Calculated properties

- Me-amd adsorbed on Ru(10-15) precovered with 23.6 B per nm², 1.69 nm² cell, Me-amd: N,N'-dimethylacetamidinate: optB88-vdW//rev-vdW-DF2 (remark: the same calculation in rev-vdW-DF2 missed its lab check on clean surfaces; the search may have missed a lower arrangement of the layer; the clean surface's cell may differ in width) ΔE_ads relative to the clean surface (positive = weaker adsorption) -0.79 eV